Relaxed structures from a DFT study of an O vacancy near the interface of orthorhombic HfO2(100) on amorphous SiO2

They can include metastable forms and reference structures, such as a clean host or a free molecule. Learned potentials proposed many of the starting structures, and made any amorphous part.

A periodic cell (Hf50O173Si37, charge +2), relaxed in r2SCAN:
260
Lattice="11.2608 0 0 0.0512 11.2991 0 0 0 25.829" pbc="T T T"
O 6.683 0.999 0.123
O 3.177 5.795 0.051
O 11.12 10.187 0.059
O 4.975 7.69 0.243
O 7.259 8.881 0.2
O 2.427 10.991 0.229
O 9.183 1.946 0.269
O 0.415 6.725 0.337
Hf 9.009 4.091 0.919
Hf 1.096 4.911 1.018
Hf 3.482 9.319 0.989
Hf 2.157 1.755 1.12
Hf 5.671 2.636 1.162
Hf 11.199 8.528 1.209
Hf 8.156 7.351 1.295
Hf 6.72 10.629 1.259
Hf 10.275 0.592 1.419
Hf 4.541 6.111 1.511
O 4.04 1.498 1.718
O 6.549 6.086 1.694
O 8.657 10.721 1.738
O 10.818 3.692 1.837
O 1.817 8.473 1.87
O 7.511 3.308 2.355
O 5.183 10.023 2.374
O 0.782 1.07 2.461
O 1.888 3.32 2.498
O 4.999 4.124 2.515
O 2.898 5.572 2.549
O 8.798 5.563 2.524
O 9.766 7.904 2.525
O 6.27 1.075 2.629
O 4.07 7.807 2.585
O 10.883 10.175 2.662
O 0.571 6.176 2.933
O 7.362 8.615 2.89
O 2.87 10.714 2.97
O 9.636 1.636 3.075
Hf 6.996 5.067 3.537
Hf 4.46 0.494 3.6
Hf 2.269 7.316 3.62
Hf 0.093 2.842 3.658
Hf 9.132 9.648 3.694
Hf 5.571 8.563 3.947
Hf 7.774 1.81 3.958
Hf 3.273 4.074 3.966
Hf 10.14 6.31 4.014
Hf 1.137 10.82 3.992
O 5.652 6.441 4.278
O 3.406 1.999 4.404
O 7.901 11.04 4.431
O 10.178 4.24 4.494
O 1.117 8.753 4.474
O 0.396 1.28 5.01
O 7.128 3.556 4.956
O 9.414 8.079 5.03
O 4.94 10.309 4.987
O 2.63 5.804 5.053
O 8.296 5.804 5.13
O 1.565 3.543 5.182
O 3.829 8.043 5.176
O 10.551 10.342 5.23
O 6.04 1.29 5.253
O 4.576 4.242 5.58
O 6.811 8.761 5.618
O 9.004 2.018 5.693
O 0.067 6.517 5.7
O 2.378 11.056 5.673
Hf 4.454 6.313 6.216
Hf 6.723 10.866 6.245
Hf 2.198 1.804 6.258
Hf 8.956 4.071 6.259
Hf 11.223 8.611 6.271
Hf 10.21 0.645 6.598
Hf 5.726 2.871 6.614
Hf 1.248 5.122 6.64
Hf 7.988 7.393 6.574
Hf 3.547 9.638 6.59
O 6.297 6.185 7.02
O 4.015 1.738 7.134
O 10.788 3.949 7.118
O 1.82 8.519 7.079
O 8.543 10.769 7.097
O 0.75 1.13 7.564
O 7.507 3.421 7.642
O 3.063 5.64 7.612
O 9.777 7.921 7.606
O 5.313 10.197 7.606
O 8.654 5.662 7.771
O 4.182 7.937 7.786
O 10.9 10.183 7.783
O 6.406 1.157 7.885
O 1.888 3.383 7.879
O 5.138 3.943 8.349
O 0.684 6.235 8.313
O 7.408 8.51 8.274
O 2.984 10.772 8.327
O 9.648 1.737 8.373
Hf 2.428 7.402 8.839
Hf 9.09 9.705 8.849
Hf 4.648 0.637 8.92
Hf 0.105 2.873 8.921
Hf 6.837 5.192 8.863
Hf 1.139 10.796 9.123
Hf 10.086 6.399 9.155
Hf 7.811 1.911 9.305
Hf 3.331 4.018 9.322
Hf 5.597 8.669 9.26
O 5.597 6.567 9.618
O 1.136 8.739 9.6
O 10.2 4.331 9.777
O 8.096 11.203 9.848
O 3.424 1.947 9.921
O 0.529 1.227 10.088
O 2.649 5.817 10.198
O 9.493 8.147 10.185
O 5.05 10.433 10.208
O 7.204 3.705 10.339
O 8.305 5.956 10.339
O 10.574 10.354 10.31
O 3.799 8.164 10.465
O 6.067 1.456 10.552
O 1.522 3.535 10.575
O 6.904 8.913 10.896
O 4.566 4.284 10.995
O 11.192 6.546 10.973
O 9.04 2.19 11.093
O 2.179 10.822 11.078
Hf 8.944 4.26 11.45
Hf 4.381 6.385 11.393
Hf 0.073 8.646 11.393
Hf 2.113 1.555 11.485
Hf 6.651 10.925 11.609
Hf 9.945 0.432 11.655
Hf 1.168 5.271 11.826
Hf 8.162 7.551 11.809
Hf 5.838 3.048 12.074
O 6.3 6.352 12.097
O 1.766 8.216 12.244
Hf 3.288 9.484 12.285
O 10.759 3.981 12.485
O 8.404 11.021 12.483
O 0.253 1.496 12.6
O 2.956 5.809 12.779
O 3.442 1.016 12.898
O 8.714 5.802 12.915
O 9.842 8.176 12.85
O 10.963 10.298 12.88
O 5.132 10.358 13.026
O 6.052 1.265 13.068
O 4.55 7.738 13.101
O 1.88 3.292 13.208
O 7.422 3.799 13.156
Si 0.265 2.894 13.397
O 4.518 3.444 13.546
Si 6.032 7.215 13.52
O 7.224 8.261 13.49
Si 4.754 0.513 13.738
O 0.757 5.856 13.743
Si 10.329 9.27 13.982
Si 7.766 5.148 14.092
O 2.696 9.867 14.15
Si 3.14 3.521 14.348
Si 2.242 6.133 14.285
O 6.426 5.994 14.557
O 0.333 8.722 14.805
O 11.07 2.702 14.88
O 2.858 4.896 15.132
O 9.226 9.643 15.096
O 2.544 7.442 15.153
Si 1.894 8.932 15.188
O 4.73 0.676 15.362
O 2.864 2.368 15.446
O 8.678 4.985 15.405
O 0.504 0.326 16.052
Si 11.144 1.798 16.22
Si 4.098 1.835 16.349
O 9.562 7.357 16.36
O 5.1 3.117 16.535
O 9.594 1.6 16.62
Si 9.435 5.769 16.623
Si 9.281 8.949 16.577
O 1.847 9.515 16.72
O 10.839 5.015 16.916
Si 0.647 10.485 17.228
O 0.679 2.682 17.314
O 7.85 9.134 17.341
O 7.541 3.017 17.363
O 10.492 9.676 17.406
Si 6.074 3.52 17.768
O 3.639 1.424 17.86
Si 8.799 2.185 17.892
O 8.673 5.533 18.01
Si 11.149 3.889 18.053
O 6.135 5.097 18.169
O 0.956 11.291 18.613
O 8.271 0.935 18.746
O 9.827 3.164 18.693
Si 7.249 8.876 18.833
Si 7.413 5.769 18.954
O 5.579 2.666 19.056
O 5.639 9.049 19.097
O 0.789 4.511 19.212
O 7.438 7.338 19.241
Si 4.224 1.833 19.34
O 1.372 7.082 19.727
O 8.087 9.839 19.831
Si 8.606 0.032 20.031
O 4.564 0.472 20.12
Si 0.529 11.107 20.171
Si 1.286 5.563 20.292
O 10.173 0.069 20.352
O 3.339 2.692 20.43
O 7.589 5.039 20.385
O 3.319 8.741 20.467
Si 4.935 8.754 20.539
O 0.831 9.57 20.473
Si 1.776 8.314 20.711
O 2.767 5.201 20.814
O 5.177 4.38 21.169
O 7.871 0.722 21.273
O 1.25 0.763 21.265
O 5.395 7.377 21.265
Si 3.648 3.993 21.379
Si 6.691 4.599 21.643
O 0.325 5.532 21.607
O 5.504 9.885 21.567
Si 4.789 0.038 21.661
O 7.297 3.216 22.191
O 1.373 7.854 22.224
Si 7.196 1.629 22.374
O 3.445 11.091 22.414
O 5.648 1.141 22.492
Si 2.004 0.526 22.685
O 6.614 5.72 22.827
Si 0.613 6.546 22.834
Si 5.588 6.976 22.817
O 3.398 3.86 22.996
O 4.169 6.681 23.53
O 1.103 10.873 23.613
O 2.373 1.726 23.733
O 10.491 6.713 23.654
O 6.227 8.191 23.706
O 8.024 1.364 23.751
O 1.701 6.034 23.917
Si 3.14 3.035 24.36
Si 2.951 6.823 24.597
Si 7.815 1.914 25.218
Si 10.22 6.362 25.22
O 2.699 8.332 25.164
Si 5.875 8.692 25.172
Si 1.024 11.077 25.191
O 4.455 2.859 25.308
O 10.68 4.726 25.516
O 2.052 3.407 25.628
O 7.252 3.396 25.589
O 5.17 10.108 25.558
O 8.628 5.831 25.723
O 0.463 1.228 25.758
O 9.674 7.9 25.802

A periodic cell (Hf50O173Si37, charge -2), relaxed in r2SCAN:
260
Lattice="11.2608 0 0 0.0512 11.2991 0 0 0 25.829" pbc="T T T"
O 5.148 7.201 0.022
O 9.66 7.983 -0.001
O 11.151 10.27 0.026
O 6.699 0.96 0.13
O 7.249 8.776 0.24
O 9.22 1.938 0.334
O 2.903 5.944 0.296
O 2.428 10.964 0.348
O 0.313 6.74 0.388
Hf 2.528 1.896 0.879
Hf 1.06 4.903 0.919
O 4.32 3.784 1.017
Hf 9.039 4.113 0.981
Hf 11.257 8.609 1.188
Hf 3.509 9.447 1.239
Hf 6.833 10.603 1.268
Hf 8.222 7.379 1.417
Hf 10.437 0.668 1.476
Hf 4.645 5.799 1.474
O 4.243 1.187 1.625
Hf 5.81 2.656 1.611
O 8.804 10.672 1.729
O 10.851 3.667 1.851
O 6.612 6.172 1.903
O 1.829 8.424 1.921
O 2.042 3.404 2.35
O 0.995 1.11 2.471
O 7.677 3.312 2.512
O 4.2 7.819 2.539
O 5.324 10.035 2.452
O 8.9 5.58 2.566
O 9.924 7.907 2.562
O 6.596 0.894 2.703
O 11.027 10.215 2.675
O 3.357 5.534 2.974
O 0.762 6.061 2.982
O 7.495 8.668 2.966
O 3.006 10.563 3.045
O 9.776 1.608 3.151
Hf 4.659 0.564 3.583
Hf 0.362 2.877 3.619
Hf 7.034 5.083 3.622
Hf 2.425 7.255 3.613
Hf 3.811 3.71 3.733
Hf 9.264 9.681 3.699
Hf 7.921 1.82 4.047
Hf 10.29 6.269 4.024
Hf 5.637 8.571 3.962
Hf 1.28 10.856 3.994
O 3.275 1.762 4.424
O 10.306 4.2 4.522
O 5.834 6.523 4.497
O 1.216 8.711 4.515
O 8.092 11.046 4.565
O 0.477 1.321 5.043
O 9.509 8.095 5.041
O 5.05 10.347 5.044
O 7.266 3.574 5.108
O 1.714 3.576 5.206
O 8.456 5.814 5.216
O 3.963 8.101 5.191
O 6.158 1.295 5.317
O 10.679 10.346 5.252
O 2.592 6.089 5.354
O 4.629 4.209 5.593
O 6.914 8.794 5.686
O 9.103 2.018 5.797
O 0.049 6.474 5.801
O 2.371 11 5.785
Hf 4.503 6.313 6.185
Hf 0.075 8.583 6.24
Hf 2.263 1.826 6.253
Hf 9.081 4.084 6.274
Hf 6.819 10.85 6.263
Hf 10.319 0.627 6.59
Hf 5.843 2.882 6.641
Hf 1.382 5.107 6.63
Hf 8.075 7.386 6.561
Hf 3.633 9.649 6.583
O 6.373 6.174 7.105
O 1.906 8.52 7.145
O 4.106 1.732 7.154
O 10.88 3.919 7.183
O 8.631 10.783 7.18
O 0.815 1.13 7.6
O 9.84 7.936 7.639
O 7.619 3.425 7.73
O 5.391 10.201 7.655
O 3.199 5.58 7.75
O 8.743 5.664 7.827
O 4.259 7.934 7.814
O 10.993 10.161 7.801
O 6.496 1.158 7.943
O 1.976 3.364 7.928
O 7.484 8.514 8.342
O 5.239 3.91 8.414
O 0.774 6.233 8.364
O 3.072 10.772 8.387
O 9.731 1.711 8.455
Hf 2.499 7.389 8.835
Hf 9.185 9.695 8.845
Hf 4.71 0.645 8.916
Hf 0.171 2.867 8.921
Hf 6.909 5.206 8.867
Hf 1.212 10.782 9.111
Hf 10.168 6.404 9.151
Hf 7.889 1.926 9.318
Hf 3.404 4.045 9.312
Hf 5.664 8.673 9.256
O 5.655 6.571 9.681
O 1.214 8.722 9.654
O 10.269 4.33 9.825
O 3.505 1.943 9.969
O 8.217 11.207 9.953
O 0.619 1.209 10.103
O 9.558 8.138 10.224
O 5.127 10.437 10.237
O 2.701 5.822 10.266
O 10.658 10.337 10.329
O 7.258 3.708 10.402
O 8.367 5.959 10.373
O 3.86 8.172 10.516
O 6.145 1.457 10.592
O 1.582 3.53 10.611
O 4.622 4.289 11.04
O 11.245 6.541 11.018
O 6.95 8.909 10.961
O 2.245 10.81 11.105
O 9.092 2.201 11.152
Hf 4.439 6.383 11.416
Hf 0.131 8.636 11.406
Hf 2.16 1.555 11.474
Hf 9.003 4.266 11.46
Hf 9.944 0.412 11.638
Hf 6.716 10.927 11.619
Hf 1.223 5.253 11.824
Hf 8.204 7.537 11.809
Hf 5.891 3.043 12.059
O 6.361 6.323 12.144
Hf 3.346 9.478 12.246
O 1.817 8.214 12.296
O 10.797 3.979 12.514
O 0.271 1.473 12.606
O 8.445 11.025 12.567
O 3.004 5.78 12.815
O 3.467 1.008 12.925
O 9.866 8.163 12.868
O 10.978 10.296 12.903
O 8.761 5.788 12.959
O 5.17 10.347 13.042
O 6.09 1.261 13.091
O 4.604 7.709 13.149
O 1.884 3.272 13.241
O 7.45 3.778 13.208
Si 0.271 2.863 13.401
O 7.28 8.231 13.543
O 4.537 3.41 13.567
Si 6.087 7.194 13.551
Si 4.787 0.507 13.726
O 0.791 5.838 13.764
Si 10.322 9.269 13.981
Si 7.8 5.129 14.108
O 2.736 9.855 14.143
Si 3.155 3.498 14.348
Si 2.275 6.103 14.294
O 6.468 5.975 14.606
O 0.326 8.715 14.814
O 11.008 2.679 14.877
Si 1.909 8.907 15.129
O 9.202 9.623 15.104
O 2.877 4.865 15.16
O 2.556 7.418 15.165
O 4.764 0.672 15.361
O 2.832 2.33 15.439
O 8.701 4.964 15.443
O 0.404 0.295 15.983
Si 11.036 1.758 16.201
Si 4.09 1.821 16.309
O 9.493 7.352 16.392
O 5.019 3.165 16.474
O 9.485 1.534 16.62
Si 9.208 8.944 16.586
Si 9.398 5.766 16.671
O 1.847 9.499 16.663
O 10.791 5.013 17.03
Si 0.614 10.43 17.125
O 7.468 3.099 17.222
O 0.543 2.621 17.337
O 7.784 9.162 17.392
O 10.459 9.639 17.375
Si 6.01 3.607 17.669
O 3.682 1.381 17.823
Si 8.634 2.184 17.827
Si 11.029 3.817 18.113
O 6.071 5.181 18.081
O 8.61 5.584 18.056
O 0.973 11.212 18.5
O 7.938 1.02 18.693
O 9.661 3.118 18.674
Si 7.313 5.822 18.948
Si 7.051 8.924 18.851
O 5.55 2.776 18.974
O 5.434 9.059 19.131
O 7.29 7.391 19.25
Si 4.256 1.862 19.279
O 0.615 4.335 19.358
O 1.183 6.916 19.698
O 7.758 9.957 19.876
Si 0.308 10.924 19.943
O 10.026 11.295 19.899
Si 8.393 0.115 19.951
O 4.745 0.572 20.092
O 0.466 9.352 20.183
O 3.278 2.676 20.3
O 3.042 8.733 20.342
O 7.465 5.074 20.361
Si 1.163 5.441 20.37
Si 1.52 8.227 20.599
Si 4.654 8.783 20.557
O 2.688 5.142 20.764
O 0.927 0.487 21.106
O 5.091 4.35 21.12
O 8.013 0.865 21.306
Si 3.57 3.932 21.328
O 5.152 7.429 21.291
Si 6.578 4.63 21.637
O 5.033 9.924 21.645
Si 4.675 0.197 21.673
O 0.302 5.465 21.741
O 1.162 7.891 22.141
O 7.223 3.269 22.186
O 3.228 0.459 22.272
Si 7.233 1.684 22.433
Si 1.662 0.7 22.515
O 5.734 1.079 22.516
O 6.479 5.779 22.771
O 3.335 3.72 22.914
Si 0.544 6.585 22.908
Si 5.426 7.024 22.854
O 1.353 2.191 23.047
O 4.038 6.641 23.568
O 1.215 10.946 23.646
O 10.403 6.746 23.684
O 6.119 8.251 23.67
O 8.052 1.495 23.806
Si 2.468 2.901 24.028
O 1.654 6.209 23.992
O 3.298 1.781 24.817
Si 2.931 6.907 24.778
Si 1.113 11.142 25.239
Si 7.821 1.934 25.33
Si 10.144 6.423 25.275
O 2.787 8.428 25.273
Si 5.855 8.493 25.25
O 1.833 3.631 25.351
O 10.6 4.758 25.501
O 7.3 3.421 25.719
O 5.134 9.874 25.725
O 0.597 1.313 25.773
O 8.589 5.889 25.797

A periodic cell (Hf50O173Si37, charge -2), relaxed in r2SCAN:
260
Lattice="11.2608 0 0 0.0512 11.2991 0 0 0 25.829" pbc="T T T"
O 2.915 5.955 0.056
O 9.65 7.889 0.089
O 11.204 10.096 0.073
O 6.761 0.969 0.158
O 7.283 8.783 0.244
O 9.295 1.891 0.31
O 0.401 6.746 0.264
O 4.987 7.604 0.253
O 2.48 10.867 0.372
O 4.768 4.057 0.639
Hf 2.387 1.776 0.929
Hf 9.065 4.129 0.978
Hf 1.182 4.989 1.002
Hf 3.584 9.268 1.087
Hf 11.236 8.466 1.282
Hf 6.827 10.579 1.297
Hf 10.42 0.575 1.444
Hf 5.851 2.663 1.395
Hf 4.563 5.865 1.394
Hf 8.152 7.275 1.454
O 4.213 1.431 1.702
O 10.923 3.705 1.841
O 8.796 10.685 1.754
O 1.895 8.423 1.861
O 6.538 6.081 1.981
O 0.925 1.051 2.44
O 2.054 3.26 2.415
O 2.844 5.503 2.447
O 5.239 10.017 2.37
O 7.563 3.366 2.464
O 8.997 5.577 2.459
O 9.778 7.936 2.606
O 6.535 0.889 2.714
O 4.157 7.759 2.69
O 11.006 10.162 2.707
O 0.6 6.291 2.922
O 7.413 8.746 2.933
O 9.746 1.647 3.091
O 3.015 10.684 3.07
Hf 4.618 0.596 3.591
Hf 0.268 2.835 3.592
Hf 2.353 7.271 3.605
Hf 6.444 4.895 3.702
Hf 9.223 9.69 3.711
Hf 3.499 4.028 3.829
Hf 7.89 1.856 4.007
Hf 10.153 6.272 4.016
Hf 5.615 8.608 3.974
Hf 1.278 10.843 3.98
O 3.402 1.93 4.473
O 10.329 4.215 4.526
O 1.252 8.763 4.499
O 5.959 6.676 4.629
O 8.09 11.1 4.564
O 0.492 1.295 5.019
O 2.807 5.8 5.048
O 5.038 10.365 5.024
O 7.307 3.557 5.122
O 9.504 8.102 5.059
O 1.672 3.565 5.213
O 6.136 1.318 5.305
O 8.525 5.814 5.322
O 3.905 8.097 5.259
O 10.661 10.345 5.266
O 4.866 4.327 5.504
O 0.216 6.54 5.698
O 6.943 8.874 5.7
O 9.136 2.029 5.758
O 2.413 11.05 5.769
Hf 2.286 1.826 6.243
Hf 4.562 6.37 6.205
Hf 0.067 8.602 6.234
Hf 9.082 4.089 6.276
Hf 6.834 10.887 6.26
Hf 10.322 0.642 6.579
Hf 5.872 2.898 6.637
Hf 1.369 5.128 6.588
Hf 8.055 7.401 6.553
Hf 3.636 9.678 6.594
O 1.905 8.545 7.135
O 4.114 1.792 7.175
O 10.911 3.995 7.18
O 6.375 6.234 7.157
O 8.635 10.828 7.195
O 0.813 1.159 7.589
O 3.152 5.649 7.635
O 9.848 7.942 7.624
O 7.616 3.447 7.738
O 5.39 10.24 7.65
O 10.998 10.178 7.807
O 1.991 3.395 7.92
O 8.731 5.682 7.877
O 4.262 7.972 7.853
O 6.504 1.186 7.952
O 0.768 6.259 8.337
O 9.738 1.768 8.441
O 5.226 3.981 8.384
O 7.492 8.556 8.359
O 3.07 10.814 8.386
Hf 2.486 7.418 8.829
Hf 9.189 9.717 8.845
Hf 4.72 0.67 8.918
Hf 0.184 2.902 8.914
Hf 6.92 5.232 8.893
Hf 1.211 10.816 9.111
Hf 10.17 6.425 9.152
Hf 7.904 1.95 9.325
Hf 3.413 4.054 9.302
Hf 5.674 8.703 9.269
O 5.676 6.61 9.703
O 1.224 8.754 9.655
O 10.279 4.354 9.831
O 3.52 1.98 9.974
O 8.239 11.236 9.966
O 0.633 1.243 10.093
O 2.727 5.838 10.226
O 9.562 8.162 10.225
O 5.135 10.466 10.24
O 10.668 10.366 10.333
O 7.265 3.729 10.406
O 8.376 5.983 10.403
O 3.864 8.198 10.54
O 6.153 1.481 10.602
O 1.593 3.556 10.608
O 4.632 4.309 11.035
O 11.269 6.573 11.006
O 6.955 8.94 10.983
O 2.254 10.837 11.109
O 9.099 2.226 11.158
Hf 4.45 6.407 11.416
Hf 0.133 8.665 11.406
Hf 2.168 1.578 11.475
Hf 9.009 4.29 11.472
Hf 9.938 0.432 11.643
Hf 6.715 10.953 11.634
Hf 1.231 5.278 11.815
Hf 8.206 7.561 11.823
Hf 5.895 3.066 12.068
O 6.365 6.338 12.159
O 1.811 8.246 12.309
Hf 3.345 9.498 12.257
O 10.814 4.01 12.497
O 0.28 1.498 12.593
O 8.442 11.056 12.582
O 3.001 5.814 12.803
O 3.466 1.034 12.936
O 9.875 8.182 12.867
O 10.973 10.321 12.907
O 8.77 5.808 12.978
O 6.086 1.285 13.106
O 5.169 10.371 13.051
O 1.896 3.294 13.241
O 7.458 3.797 13.213
O 4.608 7.725 13.165
Si 0.282 2.891 13.383
O 4.544 3.44 13.573
Si 6.088 7.207 13.566
O 7.283 8.244 13.559
Si 4.783 0.528 13.741
O 0.793 5.861 13.756
Si 10.321 9.289 13.984
Si 7.806 5.146 14.121
O 2.737 9.878 14.159
Si 2.274 6.134 14.289
Si 3.161 3.523 14.354
O 6.472 5.989 14.62
O 10.992 2.714 14.847
O 0.322 8.743 14.824
Si 1.903 8.938 15.147
O 9.188 9.627 15.097
O 2.884 4.898 15.152
O 2.544 7.444 15.174
O 4.752 0.685 15.377
O 2.841 2.363 15.452
O 8.702 4.974 15.459
O 0.39 0.316 15.931
Si 11.038 1.784 16.162
Si 4.084 1.836 16.333
O 9.5 7.365 16.413
O 5.035 3.162 16.501
O 9.491 1.571 16.589
Si 9.2 8.957 16.583
Si 9.402 5.777 16.685
O 1.827 9.543 16.679
O 10.803 5.036 17.035
Si 0.587 10.485 17.111
O 0.568 2.645 17.28
O 7.477 3.09 17.279
O 7.771 9.157 17.383
O 10.434 9.689 17.364
Si 6.014 3.596 17.708
O 3.67 1.403 17.849
Si 8.672 2.185 17.834
Si 11.069 3.822 18.09
O 6.069 5.175 18.096
O 8.615 5.573 18.067
O 0.846 0.045 18.456
O 8.029 0.977 18.679
O 9.712 3.113 18.672
Si 7.063 8.911 18.849
O 5.544 2.771 19.014
Si 7.316 5.808 18.958
O 5.45 9.057 19.137
Si 4.243 1.862 19.318
O 0.698 4.316 19.315
O 7.303 7.378 19.252
O 1.307 6.886 19.647
O 0.579 9.35 19.95
O 7.788 9.931 19.872
Si 0.349 10.931 19.922
Si 8.428 0.083 19.962
O 10.056 11.24 20.03
O 4.718 0.557 20.117
O 3.279 2.668 20.36
O 7.45 5.04 20.362
Si 1.175 5.432 20.352
O 3.091 8.715 20.418
Si 1.546 8.226 20.532
Si 4.704 8.78 20.581
O 2.644 5.104 20.904
O 1.012 0.408 21.12
O 5.082 4.33 21.207
O 7.98 0.859 21.275
O 5.24 7.43 21.293
Si 3.56 3.9 21.423
O 0.169 5.534 21.617
Si 4.697 0.184 21.703
Si 6.594 4.601 21.661
O 5.105 9.919 21.665
O 0.988 7.972 22.032
O 7.259 3.253 22.216
O 3.266 0.408 22.345
Si 7.25 1.664 22.438
O 5.742 1.091 22.533
Si 1.693 0.624 22.563
O 6.544 5.766 22.78
Si 0.428 6.636 22.798
Si 5.498 7.008 22.849
O 3.337 3.662 23.007
O 1.375 2.107 23.122
O 4.114 6.646 23.562
O 1.644 6.234 23.747
O 10.342 6.76 23.666
O 6.186 8.2 23.712
O 1.242 10.826 23.65
O 8.099 1.408 23.784
Si 2.478 2.834 24.121
Si 2.858 6.931 24.592
O 3.304 1.717 24.911
O 2.739 8.461 25.083
Si 5.898 8.631 25.234
Si 7.911 1.884 25.303
Si 10.126 6.387 25.261
Si 1.154 10.959 25.252
O 1.833 3.545 25.473
O 10.599 4.775 25.514
O 5.23 10.059 25.601
O 0.584 1.138 25.735
O 7.382 3.366 25.654
O 8.524 5.858 25.744
